## Mg$_{3}$SbN (#221)
a calculation of effective masses (r2SCAN on HSE06's structure, without spin-orbit coupling) results
hole mass in the lightest direction: 0.38 mₑ
hole mass in the heaviest direction: 0.38 mₑ
holes' distance to the next band at their edge: 0.00 eV
electrons' least distance to the next band, among the states near their edge: 1.57 eV
holes' least distance to the next band, among the states near their edge: 0.00 eV
distance from the electrons' edge to the other spin's: 0.00 eV

## PbSb2O6-type strontium metaantimonate
a calculation of effective masses (r2SCAN on HSE06's structure, without spin-orbit coupling) results
hole mass in the lightest direction: 3.18 mₑ
hole mass in the heaviest direction: 8.01 mₑ
holes' distance to the next band at their edge: 0.42 eV
least vertical distance from the electrons' band to the next, near its edge, in r2SCAN: 2.97 eV
holes' least distance to the next band, among the states near their edge: 0.10 eV

## Rb$_{2}$ThO$_{3}$ (#12)
a calculation of effective masses (r2SCAN on HSE06's structure, without spin-orbit coupling) results
hole mass in the lightest direction: 3.88 mₑ
hole mass in the heaviest direction: 6.71 mₑ
holes' distance to the next band at their edge: 0.18 eV
electrons' least distance to the next band, among the states near their edge: 1.40 eV
holes' least distance to the next band, among the states near their edge: 0.02 eV

## spinel magnesium scandium selenide (#227)
a calculation of effective masses (r2SCAN on HSE06's structure, without spin-orbit coupling) results
hole mass in the lightest direction: 0.85 mₑ
hole mass in the heaviest direction: 0.85 mₑ
holes' distance to the next band at their edge: 0.00 eV
electrons' least distance to the next band, among the states near their edge: 0.19 eV
holes' least distance to the next band, among the states near their edge: 0.00 eV
mean mass of the heavier carrier in r2SCAN: 0.85 mₑ